single Mn adatom at a close-packed step of Au(100) by PBEsol → step attachment energy at the ascending step edge, relative to the terrace (negative if bound to the step) -0.255 eV